Co(cyclo[CCHCHCHCH]) adsorbed on Si-terminated CoSi2(111) precovered with 2.0 Co(Cp) per nm², 1.49 nm² cell
functional: r²SCAN+rVV10//rev-vdW-DF2
remark: the same calculation in rev-vdW-DF2 missed its lab check on clean surfaces
ΔEf (vs. Co(s), CH4(g), H2(g)): 6.02 eV

CCCHCC adsorbed on Sc/Si-terminated ScSi(010) (axes c < a < b)
functional: r²SCAN+rVV10//rev-vdW-DF2
remark: the same calculation in rev-vdW-DF2 missed its lab check
formation energy ΔEf with respect to gaseous CH4 and H2: 8.48 eV

Mo(321) with adsorbed CH3C(O)2CHC(CH3)O
functional: r²SCAN+rVV10//rev-vdW-DF2
remark: the same calculation in rev-vdW-DF2 missed its lab check; some starts fell apart, so it may be short-lived
formation energy relative to CH4(g), H2O(g) and H2(g): 1.65 eV

C2H5 on the Al-terminated (110) surface of Al3Ta
functional: r²SCAN+rVV10//rev-vdW-DF2
remark: the same calculation in rev-vdW-DF2 missed its lab check
formation energy ΔEf with respect to gaseous CH4 and H2: 1.18 eV

N on O's site in amorphous In-Zn oxide (In:Zn = 1:3), at an O site originally bonded to Zn at 1.93 Å, Zn at 1.96 Å, In at 2.17 Å, Zn at 2.19 Å, Fermi level at the conduction band minimum, against ½N2 and ½O2
functional: HSE06
remark: a learned potential made the glass; not checked against measurements, and a related check on crystals missed; one site in one model
defect formation energy, q = +1: 4.79 eV
defect formation energy, q = -1: 3.93 eV

extra O atom at an interstitial site near the amorphous Al2O3/amorphous InGa3Zn2O8 interface, 0.9 Å into the amorphous InGa3Zn2O8 from interface 2, bonded to 1 Al + 1 In + 1 O at charge +2, bonded to 1 Ga + 1 In + 1 Zn at charge -2, Fermi level at the VBM of amorphous InGa3Zn2O8, against O2 molecules
functional: HISS
remark: one site in one model; not checked against measurements
formation energy (q = +1): 0.04 eV
formation energy (q = 0): 1.05 eV

Ru(cyclo[CH2CHCHCHCHCH])(CO)3* on the Ru(10-15) surface
functional: rev-vdW-DF2
remark: this method missed its lab check
formation energy w.r.t. Ru(s) + CH4(g) + H2O(g) + H2(g): 7.40 eV

interstitial oxygen in amorphous indium gallium zinc oxide (In:Ga:Zn = 2:1:3), at a site where it rests at charge 0 as a peroxide ion, with O bonded to Zn at 1.95 Å, Zn at 1.97 Å, Zn at 2.43 Å, and O bonded to Zn at 1.95 Å, In at 2.22 Å, Fermi level at the conduction band minimum, against ½O2
functional: HSE06 (relaxed in HSE06)
remark: a learned potential made the glass; not checked against measurements, and a related check on crystals missed; one site in one model; a lower form of another sort isn't counted
defect formation energy, q = -1: 0.83 eV

Zr(N(CH3)2)2 adsorbed on Si-terminated ZrSi2(021) (axes c < a < b)
functional: rev-vdW-DF2
remark: this method missed its lab check
formation energy w.r.t. Zr(s) + CH4(g) + NH3(g) + H2(g): 0.89 eV

CH3N(CH)CCH adsorbed on Al/Co-terminated CoAl(110)
functional: RPBE//rev-vdW-DF2
remark: the same calculation in rev-vdW-DF2 missed its lab check
formation energy relative to CH4(g), NH3(g) and H2(g): 6.01 eV

Cu(111) with adsorbed C2H5
functional: RPBE//rev-vdW-DF2
remark: the same calculation in rev-vdW-DF2 missed its lab check
formation energy ΔEf with respect to gaseous CH4 and H2: 2.37 eV

W(110) with adsorbed SiH2Br
functional: r²SCAN+rVV10//rev-vdW-DF2
remark: the same calculation in rev-vdW-DF2 missed its lab check
formation energy relative to SiH4(g), HBr(g) and H2(g): -3.58 eV

interstitial oxygen in amorphous indium gallium zinc oxide (In:Ga:Zn = 4:2:3), at a site where it rests at charge 0 as a peroxide ion, with O bonded to Zn at 1.91 Å, Zn at 2.05 Å, and O bonded to In at 2.13 Å, In at 2.28 Å, In at 2.52 Å, Fermi level at the conduction band minimum, against ½O2
functional: HISS
remark: a learned potential made the glass; not checked against measurements, and a related check on crystals missed; a single hole may be bound too weakly; one site in one model
defect formation energy, q = -1: 0.96 eV

CH3CH2CHC adspecies on the Al termination of CuAl2(001) (theta phase)
functional: RPBE//rev-vdW-DF2
remark: the same calculation in rev-vdW-DF2 missed its lab check
formation energy ΔEf with respect to gaseous CH4 and H2: 4.31 eV

interstitial fluorine in amorphous indium gallium zinc oxide (In:Ga:Zn = 1:2:1), at a site where it rests at charge -1 as a fluoride ion, with F bonded to Ga at 2.16 Å, Zn at 2.17 Å, In at 2.31 Å, Fermi level at the conduction band minimum, against ½F2
functional: HISS
remark: a learned potential made the glass; not checked against measurements; one site in one model; includes a lasting rearrangement of the glass
defect formation energy, q = -1: -3.68 eV

N on O's site in amorphous In2O3, at an O site originally bonded to In at 2.06 Å, In at 2.08 Å, In at 2.19 Å, In at 2.24 Å, Fermi level at the conduction band minimum, against ½N2 and ½O2
functional: r2SCAN
remark: a learned potential made the glass; not checked against measurements, and a related check on crystals missed; a single hole may be bound too weakly; one site in one model
defect formation energy, q = 0: 5.04 eV

SiBrCl2 on the Si-terminated (110) surface of Mo5Si3
functional: rev-vdW-DF2
remark: this method missed its lab check
reaction energy of formation from gaseous HCl, SiH4, HBr and H2: -3.58 eV

interstitial O in amorphous InGaZnO4 of low density (4.75 g/cm³), at a site where it rests at charge 0 as a peroxide ion, with O bonded to Ga at 1.94 Å, Zn at 2.21 Å, and O bonded to Ga at 2.05 Å, In at 2.21 Å, Fermi level at the conduction band minimum, against ½O2
functional: HSE06
remark: a learned potential made the glass; not checked against measurements, and a related check on crystals missed; a single hole may be bound too weakly; one site in one model; includes a lasting rearrangement of the glass
defect formation energy, q = -1: -0.39 eV

NHN(ads) on β-Mo2N(001) (Mo/N-term.)
functional: rev-vdW-DF2
remark: this method missed its lab check
formation energy ΔEf with respect to gaseous NH3 and H2: 0.02 eV

fluorine substituting for oxygen in amorphous gallium zinc oxide with Ga:Zn = 2:1, at an O site with original Ga–O bond lengths of 1.84, 1.86 and 1.89 Å, EF at the CBM, referenced to ½F2 and ½O2
functional: r2SCAN
remark: a learned potential made the glass; not checked against measurements; one site in one model
defect formation energy, q = +1: 0.41 eV

CH3CH(CH3)NCHCNC(CH2)CH3 adsorbed on Ni(111)
functional: RPBE//rev-vdW-DF2
remark: the same calculation in rev-vdW-DF2 missed its lab check
formation energy relative to CH4(g), NH3(g) and H2(g): 10.84 eV

interstitial Cl in amorphous In-Zn oxide (In:Zn = 1:2), at a site where it rests at charge -1 as a chloride ion, with Cl bonded to Zn at 2.30 Å, Zn at 2.43 Å, Zn at 2.46 Å, In at 2.92 Å, Fermi level at the conduction band minimum, against ½Cl2
functional: DD-PBE0
remark: a learned potential made the glass; not checked against measurements; one site in one model; includes a lasting rearrangement of the glass
defect formation energy, q = -1: -0.70 eV

O vacancy near the interface of SiO2 on the polar faces of 4H-SiC, 5.0 Å into the amorphous SiO2 from interface 1, the Si face, (0001), of 4H-SiC against SiO2, at a site bonded to 2 Si, Fermi level at the VBM of 4H-SiC, against O2 molecules
functional: HISS
remark: one site in one model; not checked against measurements
formation energy (q = +2): 5.71 eV
formation energy (q = +1): 6.74 eV
formation energy (q = 0): 6.49 eV

single F-for-O substitution in an amorphous oxide with cation composition In:Ga:Zn = 10:1:1, at an O site with original In–O bond lengths of 2.01, 2.12 and 2.14 Å, EF at the CBM, referenced to ½F2 and ½O2
functional: r2SCAN
remark: a learned potential made the glass; not checked against measurements; one site in one model
defect formation energy, q = +1: -1.64 eV